Simulation summary

## Al(CH3)2Br* fragmentation step giving Al(CH3)Br* + CH3* on an Mo(111) slab
RPBE//rev-vdW-DF2 results
activation barrier from the adsorbed reactant: 0.58 eV
energy of the transition state relative to the gas-phase reactant: -1.59 eV

## a-InGaZnO4 (cooling rate 3 K/ps), O atom (neighbours Ga at 1.89 Å (which has 5 O), In at 2.17 Å (6 O), In at 2.24 Å (6 O), In at 2.36 Å (6 O)), defect-free, quenched sample 4, 1 eV broadening, energy scale calibrated to ZnO's measured peak
r²SCAN with a full core hole results
remark: such values missed their lab check; a learned potential made the glass
onset of the O K-edge absorption (where the cross-section reaches 0.25 Mb): 532.06 eV
centroid of the O K-edge absorption (over 528 to 548 eV): 538.26 eV
peak energy of the O K-edge absorption (1st of 2 peaks): 533.5 eV
peak energy of the O K-edge absorption (2nd of 2 peaks): 538.7 eV

## OH-terminated amorphous SiO2 (4.1 OH nm⁻²), reaction [C4H12NSi]* + Mo(PhEt)2 → [C4H12NSi]Mo(PhEt)* + PhEt (Mo(PhEt)2 = bis(ethylbenzene)molybdenum) at a full inhibitor layer of bis(dimethylamino)dimethylsilane (bound by SiMe2(NMe2)2 + H* → SiC4H12N* + C2H7N; 2.1 per nm²), 1.45 nm² cell, gas at 10 Pa
transition-state theory on optB88-vdW//r²SCAN+rVV10 results
remark: not checked against measurements; from a constrained structure, not a true saddle; one patch of a glass that a learned potential made; the slab has a lower form; with estimated vibrations
Arrhenius activation energy of the reaction from the adsorbed state (250 °C): 1.96 eV
log10 of the rate constant of the reaction from the adsorbed state in s⁻¹ (250 °C): -6.1
log10 of the reaction probability per collision (250 °C): -17.9

## sinoite (N2OSi2), N–vacancy defect pair (N_O–V_O), charge +1, Cs symmetry
HSE06 at r²SCAN's lattice results
remark: the structure may be metastable in r2SCAN
mean distance from N to 2 Si neighbours (for the defect's N): 1.605 Å

## monoclinic HfO2 in P2_1/c, #14, Si–O defect pair (Si_Hf–O_i), charge 0, at a 4-fold site of O, C1 symmetry, atom: the defect's O, with 1 O, 1 Si and 2 Hf as neighbours
r²SCAN results
single-atom (Einstein) wavenumber (stiffest axis, with all other atoms held): 740 cm-1
single-atom (Einstein) wavenumber (middle axis, with all other atoms held): 500 cm-1
single-atom (Einstein) wavenumber (softest axis, with all other atoms held): 272 cm-1

## clean GaP(001)-2×4 with mixed dimers, reaction Zn(CH3)2(g) → ZnCH3* + CH3* (dissociative adsorption; ZnCH3 goes to the P atom and CH3 to the Ga atom) at the two atoms of one dimer (bare Ga and bare P), 2.36 nm² cell
r²SCAN+rVV10 results
remark: this method missed its lab check on barriers; no saddle was found; the barrier from the intact adsorbed state is unknown
activation barrier (from the start of the path): 0.00 eV

## gaseous Al(iPr)Cl2⁻, doublet, anion of: dichloro(isopropyl)aluminium
ωB97X-D3(BJ) results
Al-C distance (center to ligand): 2.005 Å
Al-Cl distance (center to ligand): 2.216 Å
smallest C-Al-Cl angle: 106 degrees
largest C-Al-Cl angle: 108 degrees
Cl-Al-Cl angle: 107 degrees

## beta-N4Si3, Au-on-Si substitution, net spin 0 μB at charge -1 and 1 μB at charge -2, in a metastable form at charge -1
HSE results
mass-weighted displacement ΔQ between the charge states (-1/-2): 2.30 amu^½ Å
largest displacement of an atom between the charge states (-1/-2): 0.20 Å

## [Ga(C4H5NO4)(H2O)3]+ (solvent: water), octahedral, singlet, ligand bound by 1 amine N and 2 carboxyl O; ligand, in any protonation state: iminodiacetate
B3LYP-D4/C-PCM with no outer waters results
O-H bond length of the most positive H: 0.974 Å
zero-point energy: 468.2 kJ/mol
coordination number of Ga: 6

## Ru(0001), with a quarter layer of O in hcp hollows (2×2), F atom (in CF; bonded to C) of reacted CF2 (split into CF (on Ru) and F (on Ru)), coverage 0.99 per nm²
r²SCAN on r²SCAN+rVV10 geometries results
remark: other products may be lower
Bader charge of F (ground state): -0.63 e
Bader charge of F (with the core hole, counting its charge): 0.02 e
adsorbate's gain of Bader electrons with the core hole (which overstates the charge transfer): 0.80

## coincidence interface of tetragonal MoSi2(110) with Ti(0001), matched at 4:9 surface cells, rotated by 0.1°, Ti strained by 2.8% and 2.5%
r²SCAN+rVV10 results
remark: the same calculation in r2SCAN missed its lab check; an idealized interface
work of adhesion: 4.46 J/m²

## the gas-phase dissociation Si(NMe2)(OMe) → Si(OMe) + NMe2
CCSD(T)//ωB97X-D3(BJ) results
remark: not checked against measurements
bond dissociation energy at 0 K: 4.01 eV

## alpha-Al2O3, Fe-on-Al substitution, charge +2, spin 3/2, about C3 symmetry, nucleus: Al with 6 O at 1.82 to 2.03 Å, 2.68 Å from the atom with the most spin
r²SCAN on HSE06 geometries results
quadrupole coupling eQVzz/h of ²⁷Al: 5.92 MHz
net spin on the atom (in its Voronoi cell): 0.003 electrons

## the gas-phase ion-pair formation e⁻ + WCl5(NEtMe) → WCl4(NEtMe)⁺ + Cl⁻ + e⁻
r²SCAN-D4//ωB97X-D3(BJ) results
remark: not checked against measurements
thermochemical threshold energy at 0 K: 6.39 eV

## clean TiN (100) facet, reaction MoCl5 → MoCl4* + Cl* at a full inhibitor layer of acetylacetone (enol) (bound by Hacac → C5H7O2* + ½ H2; 3.4 per nm²), 1.78 nm² cell
rev-vdW-DF2//r²SCAN+rVV10 results
remark: not checked against measurements
transition-state energy (relative to the separated reactants): -0.41 eV
shift of the transition-state energy by the inhibitor (inhibited less uninhibited surface, each at its best site): 4.42 eV

## Pd5Ga3 in Pbam, r2SCAN structure, axes c < a < b
HSE results
ballistic conductance per area (across the (001) plane): 0.456 ×10¹⁵ S/m²
ballistic conductance per area (across the (100) plane): 0.402 ×10¹⁵ S/m²
ballistic conductance per area (across the (010) plane): 0.380 ×10¹⁵ S/m²
ballistic conductance per area (across the (110) plane): 0.394 ×10¹⁵ S/m²
ballistic conductance per area (across the (101) plane): 0.444 ×10¹⁵ S/m²
ballistic conductance per area (across the (011) plane): 0.455 ×10¹⁵ S/m²